Formula; Case; Method; Remark; Surface stress component parallel to the 3.08 Å lattice vector (positive = tensile) [N/m]; Surface stress f⊥ (perpendicular to the 3.08 Å cell edge, positive for tension) [N/m]; Shear surface stress abs(f12) (axis 1 along the 3.08 Å lattice vector) [N/m]
a free-standing (110) film of 3 cation layers cut from zinc blende (F-43m) AlN; indexed on a 4.4 × 4.4 × 4.4 Å cell, bare; r²SCAN+rVV10; not checked against measurements; -1.52; 0.88; 0.01